r²SCAN with semicore states gives an O atom (bonded to 2 In, 1 Ga and 1 Zn at 1.99 to 2.34 Å) in a-InGaZnO4 (cooling rate 3 K/ps) (pristine, quenched model 4) (remark: such values missed their lab check; a learned potential made the glass) a ¹⁷O NMR quadrupolar coupling parameter C_Q of 4.99 MHz.